Formula & Case & Method & Remark & Base-10 logarithm of the per-site rate (s⁻¹, per free site) of barrier crossing from the gas at 1 Torr and 100 °C & Base-10 logarithm of the per-site rate (s⁻¹, per free site) of barrier crossing from the gas at 1 Torr and 200 °C & Base-10 logarithm of the per-site rate (s⁻¹, per free site) of barrier crossing from the gas at 1 Torr and 300 °C & Base-10 logarithm of the per-site rate (s⁻¹, per free site) of barrier crossing from the gas at 1 Torr and 400 °C & log10 of the rate constant in s⁻¹ from the adsorbed state at 100 °C & log10 of the rate constant in s⁻¹ from the adsorbed state at 200 °C \\
\hline
α-cristobalite SiO2(101) with 4.9 single silanols per nm² & reaction O-Mg(EtCp)* + O3 → O-Mg(EtCpO3)* (oxidant's insertion; following O-H* + Mg(EtCp)2 → O-Mg(EtCp)* + EtCpH; the grafted Mg is bonded to one O and one OH of the surface), 1.63 nm² cell & transition-state theory on HSE06-D3(BJ)//r2SCAN+rVV10 & not checked against measurements; one determinant describes ozone poorly & -2.3 & -1.6 & -1.1 & -0.8 & 5.6 & 6.9 \\